Calculated properties

- ordered Si₀.₇₅Ge₀.₂₅O₂ in P4̄m2, #115: revPBE+D3(BJ) (remark: doubtful: it includes the strain energy of another functional's geometry) mixing energy relative to SiO₂ and GeO₂ in the Fd3̄m structure 7.511 meV/atom
- SiGeO4 in I-4m2: MACE-MPA-0 (machine-learned potential) mixing energy relative to SiO₂ and GeO₂ in the Fd3̄m structure 2.544 meV/atom